Ge impurity at the Σ9 (114)[1-10] symmetric tilt grain boundary in face-centered cubic Rh, one solute atom per 1.23 nm²; RPBE (remark: the same calculation in r2SCAN missed its lab check); lowest segregation energy, referenced to a substitutional site in bulk Rh (negative values favour segregation) -0.33 eV
indium at the coincidence-lattice interface of rhodium (111) with the (0001) face of β-phase Si3N4, substituting for Rh 0.8 Å from the interface plane, one solute atom per 1.56 nm², matched at 25:3 surface cells, rotated by 30°, Si3N4 strained by 2% and 2%; r2SCAN (remark: not checked against measurements; an idealized interface, with no sites tried inside the Si3N4); energy change on moving the solute from a substitutional site in bulk Rh to the segregation site -0.34 eV